Q: What does r2SCAN give for a Mo$_{4}$Ta$_{3}$(10-11) slab [R-3m] (11.4 Å film)?
A: The surface energy γ is 3.38 J m-2.

Q: What does r2SCAN give for an Al$_{2}$In$_{3}$P$_{3}$As$_{2}$(100) slab [Imm2] (4.1 Å film)?
A: The surface energy γ is 0.61 J m-2.

Task: estimate the r2SCAN result for a Co$_{2}$Fe$_{6}$N(101) slab [I4/mmm] (4.1 Å film).
Answer: surface energy γ 2.43 J m-2

Q: What does PBEsol give for the (100) facet of SrSeO$_{3}$ (strontium selenite) [Pnma] (6.2 Å film)?
A: The surface energy γ is 0.27 J m-2.

Task: estimate the r2SCAN result for a Mo$_{2}$Nb$_{6}$Ta(100) slab [C2/m] (9.7 Å film).
Answer: surface energy γ 2.94 J m-2

Q: What does PBEsol give for a beta-TaNO(100) slab [P2$_{1}$/c] (9.8 Å film)?
A: The surface energy γ is 1.41 J m-2.

Task: estimate the r²SCAN+SOC result for an AuPtTi(110) slab [I4mm] (7.1 Å film) (remark: doubtful: it includes the strain energy of another functional's geometry).
Answer: surface energy γ 1.55 J m-2

Q: What does r2SCAN give for a NiMgO$_{3}$(0001) slab [R-3] (9.0 Å film)?
A: The surface energy γ is 0.91 J m-2.

Task: estimate the r²SCAN+D4+SOC result for a Ga$_{2}$InSb$_{3}$(010) slab [Cmc2$_{1}$] (11.4 Å film) (remark: doubtful: it includes the strain energy of another functional's geometry).
Answer: surface energy γ 0.52 J m-2

Task: estimate the HSE06 result for the (10-10) surface of Sc3As2S [P-3m1] (13.1 Å film) (remark: doubtful: it includes the strain energy of another functional's geometry).
Answer: surface energy γ 1.93 J m-2

Task: estimate the r2SCAN result for a NiHf$_{2}$P(010) slab [P2$_{1}$/m] (7.1 Å film) (remark: doubtful: it includes the strain energy of another functional's geometry).
Answer: surface energy γ 2.34 J m-2

Task: estimate the r2SCAN result for a ZnTi$_{6}$Te$_{2}$(10-10) slab [P-62m] (18.3 Å film).
Answer: surface energy γ 1.37 J m-2

Task: estimate the PBEsol result for the (110) surface of K2NaZnF6 [Fm-3m] (8.8 Å film).
Answer: surface energy γ 0.41 J m-2

Task: estimate the PBEsol result for a NiPt$_{5}$Ge$_{4}$(010) slab [Amm2] (5.2 Å film).
Answer: surface energy γ 1.37 J m-2

Task: estimate the HSE06 result for an AlRh$_{5}$(010) slab [Cmmm] (11.4 Å film) (remark: doubtful: it includes the strain energy of another functional's geometry).
Answer: surface energy γ 2.28 J m-2

Q: What does HISS give for the (001) surface of BaPdGe [P213] (13.5 Å film) (remark: doubtful: it includes the strain energy of another functional's geometry)?
A: The surface energy γ is 0.89 J m-2.

Q: What does PBEsol+SOC give for the (010) facet of monoclinic sodium holmium chloride (Na₃HoCl₆) [#14] (7.2 Å slab)?
A: The surface energy γ is 0.23 J m-2.

Task: estimate the r2SCAN result for a Ga$_{3}$BNAs$_{3}$(010) slab [Cm] (3.7 Å film).
Answer: surface energy γ 0.21 J m-2

Q: What does LDA give for a Pb$_{2}$SeTe(100) slab [P4/nmm] (8.9 Å film) (remark: doubtful: it includes the strain energy of another functional's geometry)?
A: The surface energy γ is 0.45 J m-2.

Task: estimate the r²SCAN+rVV10 result for the (100) surface of MgRh2Ni [I-4m2] (7.5 Å film).
Answer: surface energy γ 2.16 J m-2

Task: estimate the PBEsol result for the (110) facet of Ru (ruthenium) [Fm-3m] (8.0 Å film).
Answer: surface energy γ 3.20 J m-2

Q: What does SevenNet-l3i5+D3(BJ) (machine-learned potential) give for a ZnMgO$_{2}$(100) slab [P-4m2] (11.3 Å film)?
A: The surface energy γ is 1.41 J m-2.

Task: estimate the PBEsol result for the (001) facet of TiAl (titanium aluminide) [I4$_{1}$/amd] (6.6 Å film).
Answer: surface energy γ 1.84 J m-2

Task: estimate the r²SCAN+rVV10 result for a TiLu$_{2}$MgO$_{6}$(11-20) slab [R-3] (8.1 Å film).
Answer: surface energy γ 1.44 J m-2